Computed values

We ran transition-state theory on r²SCAN+rVV10 on the etch step (*O)SiF3 + H2O(g) → *OH + SiF3(OH)(g) (H2O breaking the last Si-O back bond; once the site has reacted with 2 HF) on a-SiO$_2$ with a surface fluorine concentration of 4.1 at./nm² (Si center with bond distances of 1.56, 1.57 and 1.57 Å to F and 1.60 Å to O before reaction, 1.60 Å bond cleaved, 1.45 nm² simulation cell) (remark: this method missed its lab check on barriers; one patch of a glass that a learned potential made; one site of one small amorphous model; the surface is metastable, as it has a lower form) and found that its log10 of the rate of passage through the TS in s⁻¹ per free site from the gas-phase reactant at 1 Torr and 25 °C is -7.2, its log10 of the rate of passage through the TS in s⁻¹ per free site from the gas-phase reactant at 1 Torr and 250 °C is -3.4, its log10 of the rate of passage through the TS in s⁻¹ per free site from the gas-phase reactant at 1 Torr and 600 °C is -1.3, its log10(k/s⁻¹) for barrier crossing from the adsorbed state at 25 °C is -5.9, its log10(k/s⁻¹) for barrier crossing from the adsorbed state at 250 °C is 1.5 and its log10(k/s⁻¹) for barrier crossing from the adsorbed state at 600 °C is 5.5.